Computed values

hexagonal Cd12Gd3La in P-6m2, #187 by HSE06 (remark: doubtful: it includes the strain energy of another functional's geometry) → enthalpy of mixing ΔH_mix from the P63/mmc end members GdCd3 and LaCd3 4.749 meV atom⁻¹